Calculated properties

tetragonal SrAuSn2Ge (strontium gold tin germanide) (I4mm) was studied in LDA, where its density of states N(E) averaged over approximately EF ± 0.2 eV equals 0.293 states/eV per atom.